Relaxed structures from a DFT study of the gas-phase oxygen transfer WCp2 + N2O → WOCp2 + N2

They can include metastable forms and fragments. Learned potentials proposed many of the starting structures.

The reactants' complex (10 C, 10 H, 2 N, 1 O and 1 W atoms, triplet), relaxed in ωB97X-D3(BJ):
24
pbc="F F F"
W -0.39 0.223 0.124
C -2.138 -0.851 1.089
H -2.944 -0.347 1.619
C -2.158 -1.247 -0.285
H -2.956 -1.038 -0.998
C -0.95 -1.934 -0.575
H -0.67 -2.341 -1.546
C -0.157 -1.978 0.615
H 0.797 -2.489 0.736
C -0.894 -1.308 1.66
H -0.606 -1.244 2.708
C 1.56 1.37 -0.009
H 2.55 0.929 0.099
C 0.879 1.632 -1.24
H 1.224 1.351 -2.235
C -0.341 2.298 -0.946
H -1.085 2.61 -1.679
C -0.438 2.463 0.47
H -1.238 2.981 0.999
C 0.746 1.891 1.063
H 1.021 1.929 2.116
N 2.148 -1.516 -2.232
N 2.718 -1.631 -1.28
O 3.32 -1.752 -0.272

The products' complex (10 C, 10 H, 2 N, 1 O and 1 W atoms, triplet), relaxed in ωB97X-D3(BJ):
24
pbc="F F F"
W 0.404 0.119 -0.567
C 1.902 0.093 1.936
H 2.814 -0.477 2.119
C 1.812 1.275 1.162
H 2.642 1.802 0.693
C 0.444 1.688 1.119
H 0.069 2.65 0.766
C -0.304 0.701 1.853
H -1.378 0.738 2.035
C 0.6 -0.255 2.359
H 0.328 -1.15 2.922
C 0.004 -1.824 -1.745
H 0.81 -2.181 -2.384
C -0.228 -2.216 -0.381
H 0.363 -2.933 0.188
C -1.383 -1.544 0.068
H -1.8 -1.608 1.071
C -1.828 -0.671 -0.955
H -2.688 -0.002 -0.907
C -0.984 -0.871 -2.102
H -1.084 -0.374 -3.065
N -0.751 3.584 -2.184
N -1.309 2.661 -2.349
O 1.544 0.795 -1.653
